Calculated properties

DFT (PBEsol) predicts that BaSrSn$_2$F$_{12}$ (#166) (remark: doubtful: the cell and its end members may not have kept one structure) has an alloy formation enthalpy from the R-3m parent compounds BaSnF$_6$ and SrSnF$_6$ of -0.184 meV/atom.